Relaxed structures from a DFT study of a neutral N atom on Ge's site in clean Ge(111)-2×2 with adatoms

They can include metastable forms and reference structures, such as a clean host or a free molecule. Learned potentials proposed many of the starting structures, and made any amorphous part.

A slab (Ge122H12N, net moment 1 μB), relaxed in r2SCAN+rVV10 with the first 36 atoms held:
135
Lattice="13.8573 0 0 6.9286 12.0007 0 0 0 30" pbc="T T F"
H 4.619 0 6
H 11.548 0 6
H 1.155 2 6
H 8.083 2 6
H 4.619 4 6
H 11.548 4 6
H 8.083 6 6
H 15.012 6 6
H 4.619 8.001 6
H 11.548 8.001 6
H 8.083 10.001 6
H 15.012 10.001 6
Ge 4.619 0 7.54
Ge 11.548 0 7.54
Ge 1.155 2 7.54
Ge 8.083 2 7.54
Ge 4.619 4 7.54
Ge 11.548 4 7.54
Ge 8.083 6 7.54
Ge 15.012 6 7.54
Ge 4.619 8.001 7.54
Ge 11.548 8.001 7.54
Ge 8.083 10.001 7.54
Ge 15.012 10.001 7.54
Ge 0 0 8.357
Ge 6.929 0 8.357
Ge 3.464 2 8.357
Ge 10.393 2 8.357
Ge 6.929 4 8.357
Ge 13.857 4 8.357
Ge 3.464 6 8.357
Ge 10.393 6 8.357
Ge 6.929 8.001 8.357
Ge 13.857 8.001 8.357
Ge 10.393 10.001 8.357
Ge 17.322 10.001 8.357
Ge 0.008 0.01 10.795
Ge 3.462 2.001 10.794
Ge 10.393 1.997 10.805
Ge 6.935 4.005 10.789
Ge 13.857 3.991 10.789
Ge 10.382 5.996 10.789
Ge 17.317 6.001 10.803
Ge 6.927 8.001 10.794
Ge 13.859 8.01 10.79
Ge 10.393 10.002 10.803
Ge 17.31 10.003 10.794
Ge 13.866 11.996 10.791
Ge 2.316 0.003 11.633
Ge 5.78 1.998 11.574
Ge 12.703 1.998 11.631
Ge 9.237 3.996 11.629
Ge 16.161 3.997 11.62
Ge 5.776 5.997 11.611
Ge 12.702 6 11.556
Ge 9.236 7.997 11.614
Ge 16.161 8.002 11.628
Ge 12.706 10.006 11.622
Ge 19.626 10.011 11.575
Ge 16.167 11.999 11.639
Ge 5.793 2.001 14.004
Ge 12.694 5.997 13.979
Ge 19.616 10.026 14.006
Ge 2.32 0.01 14.095
Ge 12.707 2.002 14.088
Ge 9.235 3.999 14.086
Ge 16.152 3.99 14.074
Ge 5.782 5.993 14.061
Ge 9.232 7.988 14.066
Ge 16.151 8.006 14.087
Ge 12.714 10.009 14.077
Ge 16.161 11.999 14.1
Ge 4.624 3.971 14.834
Ge 4.635 8.018 14.817
Ge 11.564 7.98 14.831
Ge 8.056 9.996 14.831
Ge 4.654 0.031 14.882
Ge 11.551 -0.001 14.908
Ge 1.153 1.997 14.942
Ge 8.064 1.999 14.903
Ge 11.563 4.029 14.857
Ge 8.08 5.995 14.92
Ge 14.968 5.992 14.857
Ge 15.006 10.003 14.951
Ge 4.648 3.906 17.281
Ge 11.584 4.062 17.298
Ge 14.915 5.984 17.318
Ge 11.597 7.927 17.278
Ge 4.669 8.043 17.256
Ge 8.016 9.978 17.274
Ge 4.706 0.071 17.351
Ge 1.158 1.99 17.419
Ge 8.072 1.994 17.362
Ge 8.074 5.99 17.387
Ge 14.998 9.997 17.43
Ge 18.501 11.961 17.37
Ge 3.469 5.981 17.724
Ge 10.408 9.994 17.729
Ge 10.443 2.04 18.006
Ge 6.912 3.994 18.221
Ge 10.384 6.009 18.211
Ge 6.927 7.984 18.225
Ge 17.325 9.96 18.19
Ge 6.95 11.97 18.22
Ge 3.46 1.987 18.272
Ge 13.84 3.971 18.275
Ge 13.849 7.993 18.273
Ge 6.982 0.002 18.362
Ge 17.082 5.998 20.107
Ge 10.437 10.09 20.122
Ge 9.957 2.338 20.351
Ge 6.655 3.961 20.701
Ge 10.483 6.144 20.697
Ge 6.785 8.118 20.716
Ge 17.52 9.865 20.65
Ge 6.952 11.687 20.689
Ge 3.614 2.033 20.775
Ge 13.606 4.064 20.787
Ge 13.689 7.84 20.775
Ge 6.899 0.155 20.921
Ge 9.488 0.032 21.095
Ge 5.48 6.037 21.225
Ge 9.24 8.188 21.238
Ge 12.632 1.695 21.334
Ge 16.097 4.063 21.302
Ge 16.11 7.91 21.303
Ge 9.328 11.931 21.303
Ge 8.982 4.315 21.373
Ge 12.581 10 21.353
N 10.883 1.299 21.697
Ge 12.579 5.98 22.024
Ge 5.754 9.945 21.993
Ge 5.753 2.077 22.054
Ge 17.242 6.008 22.715
Ge 10.341 9.985 22.726

A slab (Ge122H12N, net moment 1 μB), relaxed in r2SCAN+rVV10 with the first 36 atoms held:
135
Lattice="13.8573 0 0 6.9286 12.0007 0 0 0 30" pbc="T T F"
H 4.619 0 6
H 11.548 0 6
H 1.155 2 6
H 8.083 2 6
H 4.619 4 6
H 11.548 4 6
H 8.083 6 6
H 15.012 6 6
H 4.619 8.001 6
H 11.548 8.001 6
H 8.083 10.001 6
H 15.012 10.001 6
Ge 4.619 0 7.54
Ge 11.548 0 7.54
Ge 1.155 2 7.54
Ge 8.083 2 7.54
Ge 4.619 4 7.54
Ge 11.548 4 7.54
Ge 8.083 6 7.54
Ge 15.012 6 7.54
Ge 4.619 8.001 7.54
Ge 11.548 8.001 7.54
Ge 8.083 10.001 7.54
Ge 15.012 10.001 7.54
Ge 0 0 8.357
Ge 6.929 0 8.357
Ge 3.464 2 8.357
Ge 10.393 2 8.357
Ge 6.929 4 8.357
Ge 13.857 4 8.357
Ge 3.464 6 8.357
Ge 10.393 6 8.357
Ge 6.929 8.001 8.357
Ge 13.857 8.001 8.357
Ge 10.393 10.001 8.357
Ge 17.322 10.001 8.357
Ge 0.006 0.01 10.793
Ge 3.462 2.002 10.793
Ge 10.395 1.996 10.804
Ge 6.937 4.006 10.79
Ge 13.858 3.989 10.792
Ge 10.384 5.996 10.79
Ge 17.316 6.001 10.798
Ge 6.926 8.006 10.796
Ge 13.856 8.003 10.793
Ge 10.395 10.006 10.798
Ge 17.31 10 10.793
Ge 13.866 11.994 10.792
Ge 2.313 0.005 11.626
Ge 5.782 1.999 11.573
Ge 12.705 1.996 11.634
Ge 9.241 3.995 11.628
Ge 16.164 3.998 11.621
Ge 5.772 6 11.604
Ge 12.7 5.993 11.573
Ge 9.24 8.002 11.604
Ge 16.16 8 11.626
Ge 12.705 10.002 11.621
Ge 19.622 10.016 11.586
Ge 16.169 11.997 11.634
Ge 5.795 1.998 14.005
Ge 5.775 5.999 14.05
Ge 12.694 5.981 14.004
Ge 9.239 7.999 14.05
Ge 19.611 10.035 14.023
Ge 2.315 0.013 14.084
Ge 12.713 1.995 14.094
Ge 2.305 3.992 14.075
Ge 9.24 3.997 14.086
Ge 16.152 8.002 14.084
Ge 12.712 10 14.075
Ge 16.166 11.99 14.094
Ge 4.635 3.973 14.839
Ge 4.633 8.023 14.827
Ge 11.564 7.973 14.839
Ge 8.057 10 14.827
Ge 4.646 0.025 14.865
Ge 11.542 0.011 14.938
Ge 1.162 2.003 14.942
Ge 8.074 1.99 14.887
Ge 11.561 4.003 14.887
Ge 8.078 6.009 14.875
Ge 14.976 5.99 14.865
Ge 15.006 9.996 14.942
Ge 4.683 0.078 17.324
Ge 8.048 1.995 17.344
Ge 4.654 3.928 17.291
Ge 11.57 4.028 17.344
Ge 8.076 6.014 17.324
Ge 14.912 5.984 17.324
Ge 11.593 7.934 17.291
Ge 4.666 8.061 17.268
Ge 8.008 9.99 17.268
Ge 1.169 2.005 17.416
Ge 15 9.991 17.416
Ge 18.487 11.982 17.416
Ge 17.314 6.001 17.729
Ge 10.396 10.007 17.73
Ge 10.374 2.033 18.101
Ge 6.94 4.027 18.17
Ge 10.365 6.004 18.17
Ge 6.932 7.994 18.223
Ge 17.316 9.972 18.214
Ge 6.956 11.992 18.214
Ge 3.477 2.002 18.275
Ge 13.85 3.977 18.294
Ge 13.849 7.991 18.274
Ge 13.881 11.995 18.294
Ge 3.525 5.92 20.12
Ge 10.432 9.909 20.121
Ge 10.103 2.504 20.51
Ge 7.208 3.966 20.64
Ge 10.283 5.743 20.64
Ge 6.821 8.187 20.721
Ge 17.465 9.953 20.675
Ge 6.899 11.853 20.676
Ge 6.858 0.087 20.813
Ge 3.759 2.019 20.774
Ge 13.818 4.104 20.813
N 9.147 4.159 20.752
Ge 13.694 7.756 20.774
Ge 5.762 5.998 21.234
Ge 9.247 8.01 21.235
Ge 9.299 0.074 21.301
Ge 12.608 1.984 21.302
Ge 2.422 4.065 21.343
Ge 16.203 7.83 21.275
Ge 12.591 9.936 21.344
Ge 9.368 11.884 21.275
Ge 6.008 2.118 21.963
Ge 12.484 5.857 21.963
Ge 19.605 10.047 21.961
Ge 3.551 6.002 22.72
Ge 10.349 9.926 22.721
Ge 10.668 1.522 22.833

A slab (Ge122H12N, net moment 1 μB), relaxed in r2SCAN+rVV10 with the first 36 atoms held:
135
Lattice="13.8573 0 0 6.9286 12.0007 0 0 0 30" pbc="T T F"
H 4.619 0 6
H 11.548 0 6
H 1.155 2 6
H 8.083 2 6
H 4.619 4 6
H 11.548 4 6
H 8.083 6 6
H 15.012 6 6
H 4.619 8.001 6
H 11.548 8.001 6
H 8.083 10.001 6
H 15.012 10.001 6
Ge 4.619 0 7.54
Ge 11.548 0 7.54
Ge 1.155 2 7.54
Ge 8.083 2 7.54
Ge 4.619 4 7.54
Ge 11.548 4 7.54
Ge 8.083 6 7.54
Ge 15.012 6 7.54
Ge 4.619 8.001 7.54
Ge 11.548 8.001 7.54
Ge 8.083 10.001 7.54
Ge 15.012 10.001 7.54
Ge 0 0 8.357
Ge 6.929 0 8.357
Ge 3.464 2 8.357
Ge 10.393 2 8.357
Ge 6.929 4 8.357
Ge 13.857 4 8.357
Ge 3.464 6 8.357
Ge 10.393 6 8.357
Ge 6.929 8.001 8.357
Ge 13.857 8.001 8.357
Ge 10.393 10.001 8.357
Ge 17.322 10.001 8.357
Ge 13.858 0.009 10.791
Ge 3.452 2.002 10.792
Ge 10.394 2.001 10.805
Ge 6.934 4.012 10.792
Ge 13.859 3.994 10.791
Ge 10.385 6.004 10.791
Ge 17.321 6.002 10.805
Ge 6.934 7.996 10.791
Ge 13.864 8.006 10.792
Ge 10.392 10 10.805
Ge 17.314 9.997 10.792
Ge 13.863 11.991 10.791
Ge 2.304 0 11.623
Ge 5.774 2 11.552
Ge 12.704 2.001 11.632
Ge 9.241 4.005 11.623
Ge 16.161 4.001 11.626
Ge 5.776 6.005 11.626
Ge 12.701 6 11.567
Ge 9.237 7.999 11.632
Ge 16.166 8.001 11.635
Ge 5.774 10.001 11.567
Ge 12.706 9.995 11.624
Ge 16.17 11.995 11.624
Ge 5.772 2.002 13.974
Ge 12.706 6 13.994
Ge 5.772 9.998 13.994
Ge 2.296 0.003 14.079
Ge 12.713 2 14.092
Ge 9.242 4.013 14.079
Ge 16.155 4 14.082
Ge 5.78 6.01 14.082
Ge 9.233 7.991 14.092
Ge 16.163 8.007 14.095
Ge 12.712 9.991 14.08
Ge 16.17 11.988 14.08
Ge 4.631 0.02 14.82
Ge 8.06 1.999 14.82
Ge 4.632 3.978 14.828
Ge 1.161 2.001 14.943
Ge 11.569 4.027 14.869
Ge 8.08 5.996 14.943
Ge 14.976 6.003 14.877
Ge 11.562 7.968 14.868
Ge 18.492 8.033 14.877
Ge 8.049 9.996 14.869
Ge 15.011 10.003 14.945
Ge 18.497 11.972 14.869
Ge 4.655 0.07 17.264
Ge 8.005 2.004 17.264
Ge 4.651 3.946 17.267
Ge 11.603 4.073 17.33
Ge 14.941 6.007 17.331
Ge 11.592 7.922 17.328
Ge 18.506 8.065 17.331
Ge 7.993 9.989 17.329
Ge 18.523 11.923 17.329
Ge 15.012 2.004 17.42
Ge 8.08 6.002 17.42
Ge 15.015 9.996 17.422
Ge 10.395 1.998 17.743
Ge 10.393 9.998 17.744
Ge 3.466 5.998 17.807
Ge 6.922 0.012 18.203
Ge 3.481 2.003 18.213
Ge 6.918 3.987 18.212
Ge 0.016 0.008 18.277
Ge 13.877 3.996 18.29
Ge 10.378 5.991 18.277
Ge 6.923 7.981 18.29
Ge 13.86 8.012 18.29
Ge 17.31 10.004 18.29
Ge 10.386 2.008 20.143
Ge 10.39 10.011 20.144
Ge 17.318 6.007 20.195
Ge 6.722 0.357 20.688
Ge 3.853 2.034 20.697
Ge 6.705 3.681 20.697
Ge 13.889 4.119 20.796
Ge 10.504 5.949 20.783
Ge 13.791 7.934 20.793
Ge 6.809 8.032 20.796
Ge 17.412 10.025 20.793
Ge 6.918 11.879 20.783
N 5.769 2.009 20.967
Ge 9.213 0.174 21.347
Ge 12.609 2.007 21.278
Ge 9.199 3.825 21.346
Ge 9.278 8.086 21.28
Ge 12.564 10.109 21.347
Ge 9.41 11.947 21.347
Ge 2.506 4.098 21.442
Ge 5.591 5.879 21.442
Ge 16.235 7.882 21.399
Ge 12.712 6 22.014
Ge 5.77 9.992 22.014
Ge 10.401 2.002 22.76
Ge 10.387 9.995 22.761
Ge 3.466 5.997 22.989

A slab (Ge122H12N, net moment 1 μB), relaxed in r2SCAN+rVV10 with the first 36 atoms held:
135
Lattice="13.8573 0 0 6.9286 12.0007 0 0 0 30" pbc="T T F"
H 4.619 0 6
H 11.548 0 6
H 1.155 2 6
H 8.083 2 6
H 4.619 4 6
H 11.548 4 6
H 8.083 6 6
H 15.012 6 6
H 4.619 8.001 6
H 11.548 8.001 6
H 8.083 10.001 6
H 15.012 10.001 6
Ge 4.619 0 7.54
Ge 11.548 0 7.54
Ge 1.155 2 7.54
Ge 8.083 2 7.54
Ge 4.619 4 7.54
Ge 11.548 4 7.54
Ge 8.083 6 7.54
Ge 15.012 6 7.54
Ge 4.619 8.001 7.54
Ge 11.548 8.001 7.54
Ge 8.083 10.001 7.54
Ge 15.012 10.001 7.54
Ge 0 0 8.357
Ge 6.929 0 8.357
Ge 3.464 2 8.357
Ge 10.393 2 8.357
Ge 6.929 4 8.357
Ge 13.857 4 8.357
Ge 3.464 6 8.357
Ge 10.393 6 8.357
Ge 6.929 8.001 8.357
Ge 13.857 8.001 8.357
Ge 10.393 10.001 8.357
Ge 17.322 10.001 8.357
Ge 13.86 0.009 10.791
Ge 3.466 2 10.796
Ge 10.393 2 10.802
Ge 6.935 4.008 10.791
Ge 13.86 3.991 10.791
Ge 3.464 6 10.801
Ge 10.383 5.999 10.791
Ge 6.927 8.002 10.796
Ge 13.856 7.999 10.796
Ge 10.393 10.001 10.801
Ge 17.312 10.003 10.791
Ge 13.864 11.994 10.791
Ge 2.309 0.002 11.619
Ge 9.238 0 11.626
Ge 5.787 2 11.581
Ge 12.703 2 11.626
Ge 2.309 3.997 11.619
Ge 9.238 4 11.625
Ge 5.776 6.001 11.619
Ge 12.696 5.988 11.581
Ge 9.236 7.999 11.619
Ge 16.165 8.002 11.619
Ge 12.705 10 11.619
Ge 19.625 10.012 11.582
Ge 5.807 1.999 14.015
Ge 12.687 5.971 14.015
Ge 19.616 10.027 14.017
Ge 2.308 0.008 14.072
Ge 12.709 1.999 14.082
Ge 2.306 3.991 14.072
Ge 9.236 4.004 14.08
Ge 5.783 6.001 14.071
Ge 9.233 7.993 14.071
Ge 16.161 8.006 14.072
Ge 12.712 9.999 14.072
Ge 16.164 11.994 14.082
Ge 4.637 0.025 14.843
Ge 4.636 3.971 14.841
Ge 14.981 5.998 14.843
Ge 4.635 8.027 14.844
Ge 11.564 7.972 14.841
Ge 8.053 10 14.844
Ge 11.543 0.008 14.902
Ge 1.157 1.998 14.928
Ge 8.095 1.999 14.9
Ge 11.543 3.99 14.9
Ge 8.083 6.001 14.926
Ge 15.012 9.997 14.928
Ge 4.653 0.076 17.291
Ge 4.653 3.92 17.289
Ge 14.929 6.008 17.29
Ge 11.6 7.931 17.289
Ge 4.669 8.064 17.291
Ge 8.004 9.989 17.291
Ge 1.156 1.999 17.396
Ge 8.067 1.998 17.363
Ge 11.557 4.013 17.362
Ge 8.084 5.999 17.393
Ge 15.013 9.999 17.396
Ge 18.487 11.982 17.365
Ge 3.465 5.995 17.728
Ge 10.397 9.997 17.728
Ge 6.926 -0.001 18.218
Ge 10.394 1.998 18.159
Ge 6.925 3.998 18.215
Ge 13.86 4.002 18.218
Ge 10.397 6.002 18.215
Ge 17.325 9.994 18.219
Ge 6.932 11.994 18.219
Ge 3.456 1.997 18.255
Ge 6.934 7.991 18.255
Ge 13.864 8.006 18.255
N 10.393 2.001 20.111
Ge 17.316 6.012 20.12
Ge 10.385 10.011 20.12
Ge 6.922 0.195 20.689
Ge 6.917 3.803 20.685
Ge 13.692 4.103 20.689
Ge 10.569 5.911 20.685
Ge 17.501 10.095 20.689
Ge 20.614 11.892 20.689
Ge 3.622 2.006 20.756
Ge 13.774 7.867 20.756
Ge 6.852 8.134 20.756
Ge 12.253 1.996 21.15
Ge 9.467 0.387 21.151
Ge 9.461 3.614 21.151
Ge 16.173 4.085 21.271
Ge 5.699 5.961 21.268
Ge 9.31 8.045 21.269
Ge 16.233 7.961 21.272
Ge 12.626 10.037 21.271
Ge 9.239 11.923 21.272
Ge 5.801 1.997 21.962
Ge 12.691 5.976 21.962
Ge 19.622 10.016 21.968
Ge 3.465 5.999 22.71
Ge 10.394 10 22.71
Ge 10.391 2.004 22.892

A slab (Ge122H12N, net moment 1 μB), relaxed in r2SCAN+rVV10 with the first 36 atoms held:
135
Lattice="13.8573 0 0 6.9286 12.0007 0 0 0 30" pbc="T T F"
H 4.619 0 6
H 11.548 0 6
H 1.155 2 6
H 8.083 2 6
H 4.619 4 6
H 11.548 4 6
H 8.083 6 6
H 15.012 6 6
H 4.619 8.001 6
H 11.548 8.001 6
H 8.083 10.001 6
H 15.012 10.001 6
Ge 4.619 0 7.54
Ge 11.548 0 7.54
Ge 1.155 2 7.54
Ge 8.083 2 7.54
Ge 4.619 4 7.54
Ge 11.548 4 7.54
Ge 8.083 6 7.54
Ge 15.012 6 7.54
Ge 4.619 8.001 7.54
Ge 11.548 8.001 7.54
Ge 8.083 10.001 7.54
Ge 15.012 10.001 7.54
Ge 0 0 8.357
Ge 6.929 0 8.357
Ge 3.464 2 8.357
Ge 10.393 2 8.357
Ge 6.929 4 8.357
Ge 13.857 4 8.357
Ge 3.464 6 8.357
Ge 10.393 6 8.357
Ge 6.929 8.001 8.357
Ge 13.857 8.001 8.357
Ge 10.393 10.001 8.357
Ge 17.322 10.001 8.357
Ge 13.859 0.011 10.791
Ge 3.471 2 10.797
Ge 10.391 1.998 10.803
Ge 6.936 4.008 10.791
Ge 13.856 3.988 10.79
Ge 3.464 6.002 10.8
Ge 10.382 5.994 10.79
Ge 6.924 8.007 10.797
Ge 13.858 8.003 10.791
Ge 10.393 10.002 10.8
Ge 17.31 10.005 10.791
Ge 13.865 11.994 10.791
Ge 2.31 0.004 11.617
Ge 9.238 0 11.633
Ge 5.794 1.999 11.587
Ge 12.699 1.996 11.633
Ge 9.236 3.994 11.633
Ge 16.163 3.997 11.609
Ge 5.778 6.002 11.618
Ge 12.698 5.993 11.568
Ge 9.237 7.996 11.609
Ge 16.165 8.003 11.618
Ge 12.706 10 11.618
Ge 19.62 10.018 11.588
Ge 5.821 1.998 14.025
Ge 12.693 5.984 13.996
Ge 19.605 10.041 14.026
Ge 2.307 0.011 14.07
Ge 12.701 1.997 14.092
Ge 9.236 3.997 14.091
Ge 16.158 3.991 14.057
Ge 5.785 6.004 14.07
Ge 9.234 7.989 14.057
Ge 16.16 8.008 14.071
Ge 12.713 9.999 14.071
Ge 16.162 11.993 14.092
Ge 4.638 0.026 14.839
Ge 4.629 3.971 14.817
Ge 14.982 5.999 14.835
Ge 11.563 7.973 14.835
Ge 18.49 8.029 14.839
Ge 8.054 9.994 14.818
Ge 11.528 0.013 14.944
Ge 8.105 1.989 14.943
Ge 15.011 2.003 14.923
Ge 11.555 4.011 14.878
Ge 8.088 6 14.923
Ge 15.01 9.995 14.935
Ge 4.665 0.079 17.287
Ge 4.633 3.92 17.256
Ge 11.57 4.039 17.327
Ge 14.935 6.006 17.285
Ge 11.593 7.935 17.283
Ge 4.664 8.08 17.287
Ge 8.009 9.972 17.257
Ge 8.083 1.985 17.422
Ge 15.01 2.002 17.391
Ge 8.086 6 17.39
Ge 15.006 9.989 17.406
Ge 18.464 11.992 17.423
Ge 3.47 6.005 17.71
Ge 10.4 10.006 17.711
Ge 3.454 1.994 18.241
Ge 10.43 2.064 18.212
Ge 6.899 3.999 18.166
Ge 13.86 4.009 18.225
Ge 10.401 6.007 18.223
Ge 6.93 7.988 18.24
Ge 6.944 11.973 18.167
Ge 13.856 7.995 18.254
Ge 17.306 9.984 18.255
Ge 13.852 11.979 18.255
N 10.67 2.491 20.059
Ge 3.454 5.882 20.101
Ge 10.273 9.945 20.101
Ge 6.89 3.791 20.614
Ge 20.611 11.869 20.614
Ge 6.748 0.048 20.736
Ge 3.637 1.954 20.74
Ge 13.786 4.189 20.714
Ge 10.59 6.038 20.711
Ge 6.797 8.129 20.739
Ge 17.45 9.875 20.738
Ge 13.757 7.84 20.759
Ge 12.444 2.092 21.001
Ge 9.442 3.83 21.001
Ge 5.69 5.934 21.234
Ge 9.214 11.902 21.239
Ge 2.359 4.014 21.294
Ge 16.222 7.792 21.27
Ge 9.222 8.05 21.292
Ge 12.483 9.947 21.267
Ge 15.952 11.634 21.585
Ge 10.244 1.755 22.021
Ge 5.812 1.987 21.969
Ge 12.699 5.994 22.017
Ge 19.599 10.027 21.971
Ge 3.495 5.924 22.704
Ge 10.308 9.99 22.704

A slab (Ge122H12N), relaxed in r2SCAN+rVV10 with the first 36 atoms held:
135
Lattice="13.8573 0 0 6.9286 12.0007 0 0 0 30" pbc="T T F"
H 4.619 0 6
H 11.548 0 6
H 1.155 2 6
H 8.083 2 6
H 4.619 4 6
H 11.548 4 6
H 8.083 6 6
H 15.012 6 6
H 4.619 8.001 6
H 11.548 8.001 6
H 8.083 10.001 6
H 15.012 10.001 6
Ge 4.619 0 7.54
Ge 11.548 0 7.54
Ge 1.155 2 7.54
Ge 8.083 2 7.54
Ge 4.619 4 7.54
Ge 11.548 4 7.54
Ge 8.083 6 7.54
Ge 15.012 6 7.54
Ge 4.619 8.001 7.54
Ge 11.548 8.001 7.54
Ge 8.083 10.001 7.54
Ge 15.012 10.001 7.54
Ge 0 0 8.357
Ge 6.929 0 8.357
Ge 3.464 2 8.357
Ge 10.393 2 8.357
Ge 6.929 4 8.357
Ge 13.857 4 8.357
Ge 3.464 6 8.357
Ge 10.393 6 8.357
Ge 6.929 8.001 8.357
Ge 13.857 8.001 8.357
Ge 10.393 10.001 8.357
Ge 17.322 10.001 8.357
Ge 13.863 0.013 10.791
Ge 3.46 2.005 10.791
Ge 10.393 1.997 10.806
Ge 6.937 4.007 10.79
Ge 13.852 3.993 10.787
Ge 3.464 6.002 10.802
Ge 10.381 5.998 10.791
Ge 6.933 7.999 10.792
Ge 13.858 8.005 10.792
Ge 10.394 10 10.806
Ge 17.307 10.009 10.797
Ge 13.863 11.988 10.792
Ge 2.314 0.006 11.62
Ge 5.784 1.995 11.56
Ge 12.704 2 11.635
Ge 9.24 3.996 11.629
Ge 16.155 4.001 11.611
Ge 5.781 6.001 11.616
Ge 12.697 5.998 11.566
Ge 9.239 7.995 11.63
Ge 16.163 8.002 11.621
Ge 12.704 9.995 11.634
Ge 19.629 10.009 11.561
Ge 9.232 0.006 11.651
Ge 5.788 1.997 13.983
Ge 12.689 5.995 13.995
Ge 19.626 10.017 13.984
Ge 2.316 0.017 14.073
Ge 9.22 0.012 14.12
Ge 12.711 2 14.096
Ge 9.239 4 14.086
Ge 16.139 3.998 14.061
Ge 5.788 6.002 14.068
Ge 9.235 7.986 14.088
Ge 16.16 8.008 14.075
Ge 12.711 9.991 14.094
Ge 4.617 3.97 14.784
Ge 4.638 8.031 14.827
Ge 8.06 10.007 14.823
Ge 4.645 0.025 14.854
Ge 1.162 2.001 14.948
Ge 8.044 2.028 14.926
Ge 11.562 4.02 14.882
Ge 8.087 5.983 14.941
Ge 14.968 6.004 14.856
Ge 11.561 7.963 14.886
Ge 15.014 9.994 14.947
Ge 18.485 11.982 14.881
Ge 4.618 3.897 17.21
Ge 4.685 0.073 17.306
Ge 11.589 4.06 17.34
Ge 14.916 6.005 17.315
Ge 4.67 8.065 17.268
Ge 8.019 10.018 17.262
Ge 18.52 11.926 17.335
Ge 1.166 2.002 17.426
Ge 7.994 2.034 17.404
Ge 8.101 6 17.415
Ge 11.592 7.905 17.352
Ge 15.027 9.986 17.418
Ge 3.482 5.979 17.679
Ge 10.403 9.996 17.735
Ge 10.403 1.987 17.858
Ge 6.956 8.012 18.178
Ge 6.955 11.993 18.246
Ge 3.485 1.99 18.28
Ge 13.866 3.989 18.291
Ge 6.811 4.076 18.273
Ge 10.387 5.97 18.336
Ge 13.87 8.007 18.318
Ge 17.333 9.971 18.258
Ge 13.886 11.977 18.268
Ge 17.061 6.041 20.047
N 6.274 4.201 20.077
Ge 10.489 10.014 20.127
Ge 10.307 2.131 20.252
Ge 6.93 0.326 20.733
Ge 6.925 8.053 20.655
Ge 17.541 9.974 20.738
Ge 6.922 11.804 20.723
Ge 3.76 2.044 20.776
Ge 13.768 4.106 20.799
Ge 5.64 5.832 20.804
Ge 10.533 5.885 20.846
Ge 13.768 7.901 20.837
Ge 9.368 8.06 21.247
Ge 9.371 0.055 21.298
Ge 12.646 1.917 21.31
Ge 2.37 4.053 21.287
Ge 12.637 10.121 21.335
Ge 9.378 11.923 21.3
Ge 6.275 2.819 21.444
Ge 16.252 7.901 21.368
Ge 9.168 3.778 21.717
Ge 5.841 9.887 21.976
Ge 12.71 5.974 22.074
Ge 3.696 5.83 22.606
Ge 10.378 10.001 22.725
Ge 10.592 1.818 22.791
